{"compound": "non-crystalline InGaZnO4 formed by cooling at 270 kelvin per picosecond", "system": "O atom (bonded to 2 In, 1 Ga and 1 Zn; 2.59 Å from the defect) at an O vacancy holding one H (charge +1; as H on metal; the missing O was bonded to 2 In and 2 Zn; nearest metals Zn at 1.8 Å, Zn at 1.8 Å, In at 2.6 Å, In at 2.7 Å and Ga at 2.8 Å)", "method": "HSE06 on r2SCAN geometries", "remark": "such values missed their lab check; a learned potential made the glass", "quadrupole coupling C_Q of ¹⁷O [MHz]": 3.16}